An O atom (bonded to 2 In and 2 Zn; 3.16 Å from the defect) at an O vacancy (charge 0; the missing O was bonded to 3 In and 1 Zn; nearest metals In at 1.5 Å, In at 2.0 Å, In at 2.4 Å, Zn at 2.5 Å and Zn at 3.1 Å) in glassy InGaZnO$_{4}$ was studied in HSE06 on r2SCAN geometries (remark: such values missed their lab check; a learned potential made the glass), where its quadrupole coupling C_Q of ¹⁷O equals 4.12 MHz.